gas-phase [Ni(tmeda)Cl$_2$] + OH ⟶ [Ni(CH$_3$N(CH$_2$)CH$_2$CH$_2$N(CH$_3$)CH$_3$)Cl$_2$] + H$_2$O, tmeda: tetramethylethylenediamine
functional: ωB97X-D3(BJ)
O-H distance (new bond in the second product): 0.96 Å
O-H Mayer bond order (new bond in the second product): 1.00
Hirshfeld charge on the O in the second product: -0.33 e